{"formula": "OH-terminated SiO2(101) (α-cristobalite, single silanols, 4.9 OH nm⁻²)", "case": "etch step (*O)2(*S)SiF + HF(g) → (*O)2SiF2 + *SH (HF breaking the Si-S back bond; S in place of one of the site's O neighbours), 1.63 nm² cell", "xc": "r2SCAN+rVV10", "Si-F distance at the transition state (a bond that the reaction forms) [Å]": 1.89, "S-H distance at the transition state (a bond that the reaction forms) [Å]": 1.55, "F-H distance at the transition state (a bond that the reaction breaks) [Å]": 1.23, "Si-S distance at the transition state (a bond that the reaction breaks) [Å]": 2.26, "lower bound on the transition state's imaginary frequency [cm-1]": 800}